Simulation summary

According to SG4, monoclinic Mg₅HfAu₆ (space group C2/m) has a DOS near EF (about ±0.4 eV) of 0.368 states/eV per atom. At the r2SCAN+rVV10 level, Sn(As) (site 1 of 4) in trigonal In₅AlN₂As₄ (space group P3m1) (1 in 12) shows a DOS near EF (about ±0.4 eV) of 0.125 states/eV per atom.